DFT results

| formula | system | functional | ¹¹B isotropic HFCC [MHz] | A_dip(¹¹B) (A∥ = A_iso + 2A_dip) [MHz] | ¹¹B quadrupolar coupling constant CQ [MHz] | spin-up minus spin-down electron count in the atom's Voronoi cell [electrons] |
|---|---|---|---|---|---|---|
| hexagonal boron nitride | V(B)-Si(B) pair, at the measured lattice, charge -1, spin 1/2, about C1 symmetry, nucleus: B with 3 N at 1.39 to 1.47 Å, 3.89 Å from the atom with the most spin | PBEsol on HSE06 geometries | 14.9 | 4.12 | 3.19 | 0.016 |